Simulation summary

compound & space group & system & method & result \\
\hline
(010)-oriented AgAlSSe surface & Cc & 12.5 Å film & GGA-PBEsol & ionization energy 5.81 eV \\
Li$_2$MgMnPd$_4$ & R$\bar{3}$m & indium incorporated on the palladium sublattice (In$_{\mathrm{Pd}}$) (next to 4 Li, 1 Mg, 3 Mn and 6 Pd), 6.25% In & GGA-PBEsol & near-Fermi-level density of states (DOS, window half-width ≈ 0.4 eV) 0.334 states/eV per atom; spin polarization near E$_F$ -11.59 %; total spin moment m$_s$ of the cell 17.51 μB; largest atomic spin magnetic moment 3.849 μB \\
(001)-oriented LiO$_2$Ti surface & I4$_1$/amd & 4.2 Å film & GGA-PBEsol & near-Fermi-level density of states (DOS, window half-width ≈ 0.2 eV) 0.316 states/eV per atom \\
Ge$_5$Si & P3m1 & - & GGA-PBE & formation energy from the elements 0.02 eV per atom \\
(100)-oriented CoCu surface & C2/m & 8.2 Å film & GGA-PBEsol & net magnetic moment μ 0.86 Bohr magnetons per atom \\
MoN$_3$WZr & Cmc2$_1$ & - & PET-MAD-S 1.6 (machine-learned potential) & G$_H$ 149.3 GPa; Hill Young's modulus E$_H$ 378.7 GPa; maximum zone-centre phonon frequency ω$_{max}$ of the modelled cell 554.1 cm⁻¹; energy relative to the composition-weighted average of ZrMo$_2$N$_3$ and ZrW$_2$N$_3$ in their Cmc21 forms 1.556 meV/atom; VRH Poisson's ratio 0.268; polycrystalline P-wave velocity 6.680 km/s \\
infinite-layer FeO$_2$Sr & - & phosphorus incorporated on the oxygen sublattice (P$_{\mathrm{O}}$), 12.5% P & GGA-PBE & near-Fermi-level density of states (DOS, window half-width ≈ 0.4 eV) 0.553 states/eV per atom; spin polarization near E$_F$ -48.13 %; total spin moment m$_s$ of the cell 13.27 μB; largest atomic spin magnetic moment 3.164 μB \\
GeSiO4 & Pmn21 & (100) surface, 7.0 Å film & HSE06@PBE & theoretical E$_g$^dir 2.830 eV \\